DFT results

DFT-PBEsol gives CuZn$_{3}$MnZr (R3m, rhombohedral) a ρ$_{calc}$ of 7.941 g/cm³, an average distance from each atom to its closest neighbor of 2.592 Å, a cell parameter a of 4.957 Å, a unit-cell parameter c of 11.96 Å, an average bond length from Zn to its 6 closest atoms of 2.471 Å and an average bond length from Cu to its 6 closest atoms of 2.454 Å.
DFT-r2SCAN predicts that MoPt7N16 (P1) (close pair) has a d$_{min}$(Mo–Mo) of 2.812 Å.
DFT-HSE06 gives S substituting for N (next to 3 Hf and 3 Sc) in Sc5Hf3N8 (R-3m) (1 in 16) an energy of substitution of 2.66 eV.
HSE06+D3(BJ) gives a neutral S vacancy (next to 2 Mo and 1 Ti) in Ti2WMoS8 (Pmm2) (24-atom cell) an average DOS within approximately ±0.4 eV of the Fermi level of 0.220 states/eV per atom.
DFT-HSE06 predicts that $\mathrm{Pt_{Ni}}$[0] (site 2 of 2) in Ni$_{6}$PtGe (P-6m2, hexagonal) (24-atom cell, from the pure elements) (remark: doubtful: it includes the strain energy of another functional's geometry) has an E$_{f}$ of 0.04 eV.
DD-r2SCANH gives $\mathrm{P_{N}}$ (site 5 of 5) in Ga$_{2}$In$_{3}$Sc$_{3}$N$_{8}$ (C2/m, monoclinic) (1 in 24) a calculated largest spacing between adjacent energy levels near the Fermi level of 1.809 eV and a calculated E$_{gap}$ (HOMO-LUMO) of 1.809 eV.
HSE06+D3 gives a sheet of Mo$_{2}$SSe$_{2}$Te (Cm, monoclinic) (1 layer) (remark: doubtful) an EA of 3.85 eV.
r2SCAN+rVV10 predicts that CrZrHf$_{2}$N$_{4}$ (Pmmm, orthorhombic) has an average DOS within approximately ±0.4 eV of the Fermi level of 0.307 states/eV per atom, a spin polarization near E$_{F}$ of 9.13 % and a maximum spin magnetic moment on a single atom of 2.732 Bohr magnetons.
PET-OMat-S+D3(BJ) (machine-learned potential) gives Cu$_{2}$La$_{2}$SrBaS$_{6}$ (Amm2, orthorhombic) an elastic Debye temperature θ$_{D}$ of 241.3 K.
MACE-MPA-0 (machine-learned potential) predicts that Sr2Zn6Ga3 (P-62m) has a shear modulus (VRH average) of 21.50 GPa, an E$_{Hill}$ of 55.14 GPa, a single-crystal elastic constant C11 of 75.00 GPa, a single-crystal elastic constant C12 of 29.59 GPa, a single-crystal elastic constant C13 of 24.30 GPa and a single-crystal elastic constant C33 of 73.97 GPa.
EAM (force field) predicts that FeMo5Co (Amm2) has an elastic Debye temperature θ$_{D}$ of 431.8 K.
MS1 predicts that $\mathrm{Pb_{Al}}$ in AlZnCuNi (P4mm, tetragonal) (1 in 8) has an average DOS within approximately ±0.4 eV of the Fermi level of 0.344 states/eV per atom.
DFT-HSE06 predicts that a HfLi$_{2}$K$_{2}$Se$_{4}$(0 1 0) slab (C2/m, monoclinic) (6.0 Å film) has an average distance from each atom to its closest neighbor of 2.655 Å, a z$_{max}$ − z$_{min}$ of the slab's atomic positions of 6.680 Å and a minimum interatomic distance of 2.417 Å.
DFT-r2SCAN gives $\mathrm{U_{i}}$[0] in GaRhU (P-62m, hexagonal) (27-atom cell, from the pure elements) (remark: doubtful: it includes the strain energy of another functional's geometry) an E$_{f}$ of 3.58 eV.
SCAN+rVV10 gives BiRh$_{4}$P$_{3}$S$_{4}$ (R3, rhombohedral) an absorption edge at α = 10 μm⁻¹ of 1.729 eV, an optical reflectance for 589 nm light of 49.85 %, a refractive index n (λ = 589 nm) of 5.278, an imaginary refractive index (589 nm) of 1.639, a refractive index n (λ = 193 nm) of 1.634 and an imaginary refractive index (193 nm) of 2.200.
DFT-PBEsol predicts that Ag$_{2}$Ba$_{2}$AsSb (Amm2, orthorhombic) has a mean atomic volume of 28.6 A^3/atom.